Computed values

| formula | symmetry | theory | mean density of states in a window of roughly ±0.2 eV centred on EF [states/eV per atom] | electron spin polarization in an energy window around EF [%] | maximum local spin moment [μB] |
|---|---|---|---|---|---|
| UNi5Al2 intermetallic | I4/mmm, tetragonal | r2SCAN-L | 0.864 | 65.88 | 1.577 |